{"compound": "methylated amorphous SiO₂ as a model for SiOCH, with 2.8 Si–CH₃ nm⁻² and 1.4 OH nm⁻²", "system": "reaction O-H* + Ru(EtCp)2 → O-Ru(EtCp)* + EtCpH (Ru(EtCp)2 = bis(ethylcyclopentadienyl)ruthenium) at a full inhibitor layer of pivalic acid (bound by tBuCOOH + OH* → C5H9O2* + H2O; 0.7 per nm²), supercell area of 1.45 nm²", "method": "rev-vdW-DF2//r2SCAN+rVV10", "remark": "not checked against measurements; one patch of a glass that a learned potential made; the slab may have a lower form", "transition-state energy (relative to the separated reactants) [eV]": 1.80, "activation barrier (from the adsorbed state) [eV]": 2.49, "shift of the transition-state energy by the inhibitor (inhibited less uninhibited surface, each at its best site) [eV]": 0.60, "reaction energy (from the separated reactants to the adsorbed products) [eV]": 0.99, "reaction energy (from the separated reactants to the separated products) [eV]": 2.37}